Computed values

## Ba3SrAsBiO [Imm2]
HSE results
mean distance from Ba to its nearest neighbour: 2.828 Å